Computed values

Q: What does r²SCAN+rVV10 give for a Pca2_1 ZrO<sub>2</sub> (111) slab in vacuum (8 cation layers) (polar along c, each face carrying 4 H<sub>2</sub>O per 46 Å² surface cell) (remark: not checked against measurements)?
A: The CN_eff (cation layer 1 from the polarization's positive face) is 6.4, the CN_eff (cation layer 2 from the polarization's positive face) is 6.4, the CN_eff (cation layer 3 from the polarization's positive face) is 6.5, the CN_eff (cation layer 4 from the polarization's positive face) is 6.5, the CN_eff (cation layer 5 from the polarization's positive face) is 6.5 and the CN_eff (cation layer 6 from the polarization's positive face) is 6.5.

Q: What does PBEsol give for wurtzite GaN containing 4.17 at.% boron relative to total cations ((0001) film, 0% epitaxial strain, one Ga<sub>46</sub>B<sub>2</sub>N<sub>48</sub> SQS supercell) (remark: not checked against measurements)?
A: The static dielectric constant in the c-plane, strain-clamped is 10.20 and the static dielectric constant along c at fixed strain is 11.25.

Q: What does RPBE//rev-vdW-DF2 give for scission of surface-bound NH<sub>2</sub>NH into surface-bound NH<sub>2</sub> and NH on Ru(10-11) (remark: not checked against measurements)?
A: The reaction energy E<sub>rxn</sub>, non-interacting separate adsorbates is -1.75 eV.

Task: estimate the r²SCAN with semicore states result for a Ga atom (bonded to 5 O at 1.92 to 2.01 Å) in a-In-Ga-O (cation ratio In:Ga = 1:1) (melt-quench model no. 1, without defects) (remark: such values missed their lab check; a learned potential made the glass).
Answer: ⁷¹Ga quadrupolar coupling constant C_Q 12.3 MHz

Q: What does r²SCAN ΔSCF give for a zirconium atom occupying an yttrium lattice site in cubic Y<sub>2</sub>O<sub>3</sub> in Ia-3, #206 (charge +1, on the Y site with 6 O at 2.25 to 2.33 Å, atom: Y with 6 O at 2.25 to 2.37 Å, 3.5 Å from the defect) (remark: such values missed their lab check, which had only other elements)?
A: The Y 3d XPS chemical shift vs. the equivalent site in the defect-free crystal is 0.36 eV, the Y 3d core-level binding energy shift relative to the average over Y sites in the perfect crystal is 0.44 eV, the Y 3d initial-state CLS vs. the equivalent site in defect-free bulk is 0.36 eV and the screening contribution to the Y 3d binding-energy shift with respect to the corresponding site in the pristine crystal is 0.00 eV.

Task: estimate the PW6B95-D3(BJ)//ωB97X-D3(BJ) result for the gas-phase conversion of AlH(CH<sub>3</sub>)<sub>2</sub> to Al(CH<sub>3</sub>O)(CH<sub>3</sub>)<sub>2</sub> via protonolysis by CH<sub>3</sub>OH with release of H<sub>2</sub> (remark: the same calculation in ωB97M-V missed its lab check on activation energies).
Answer: enthalpy barrier at 298 K with respect to the free reactants on the singlet potential energy surface -34.7 kJ/mol

Q: What does harmonic transition-state theory on rev-vdW-DF2 give for the surface reaction cyclo[C(CC)CHCHCHCHCH](ads) → cyclo[C(CC)CCHCHCHCH](ads) + H(ads) on Mo(111) (remark: this method missed its lab check on barriers)?
A: The log10 k<sub>f</sub>(200 °C) in s⁻¹ is 7.7, the log10 k<sub>f</sub>(300 °C) in s⁻¹ is 8.7 and the log10 k<sub>f</sub>(400 °C) in s⁻¹ is 9.4.

Task: estimate the r²SCAN-D4//ωB97X-D3(BJ) result for the gas-phase dissociative electron attachment e⁻ + CoO(OH) → Co(OH)⁻ + O (remark: not checked against measurements).
Answer: 0 K thermochemical limit for the reaction 3.75 eV